| formula | symmetry | functional | calculated band gap in the presence of spin-orbit coupling [eV] |
|---|---|---|---|
| Mg31ZnO32 | No. 221 | HSE06 hybrid DFT | 6.32 |
| Au2Sn3 | No. 12 | r2SCAN meta-GGA | 0.00 |
| In2BiSb | No. 122 | HSE06 hybrid DFT | 0.00 |
| MnFe2AuN | No. 123 | r2SCAN meta-GGA | 0.00 |
| YCo4Sn2Ge4 | I-42m | r2SCAN meta-GGA | 0.00 |
| In3Sb | No. 47 | HSE06 hybrid DFT | 0.00 |
| Ti2Ta2Nb5 | No. 2 | r2SCAN meta-GGA | 0.00 |
| HfZr2Ni9 | P4/mmm | r2SCAN meta-GGA | 0.00 |